Task: estimate the HSE06 on r2SCAN geometries result for O2Ti (I41/amd) (anatase-type lattice, resolved shear along [100] on the (011) plane, with the other five stress components relaxed) (remark: the same calculation in r2SCAN missed its lab check).
Answer: estimated ideal shear strength (ISS) at the peak strain from r2SCAN 9.57 GPa

Task: estimate the GGA-PBEsol result for NTi (Fm-3m) (under (111)[1-10] shear, all other stress components relaxed) (remark: the same calculation in r2SCAN missed its lab check; in r2SCAN an instability sets in before the peak).
Answer: ideal shear strength (ISS) taken as the first peak in true stress 36.1 GPa

Q: What does RPBE give for CoFe (Pm-3m) (under (110)[001] shear, all other stress components relaxed) (remark: the same calculation in PBEsol missed its lab check; in PBEsol an instability sets in before the peak)?
A: The ideal shear strength (ISS) taken as the first peak in true stress is 17.5 GPa.

Task: estimate the r²SCAN result for CW (P-6m2) (WC structure, sheared on the (10-11) plane in the [-12-10] direction, all other stresses zero) (remark: this method missed its lab check).
Answer: ideal shear strength (ISS) taken as the first peak in true stress 37.9 GPa and theoretical strength as a fraction of the shear modulus (τth/μ) 0.138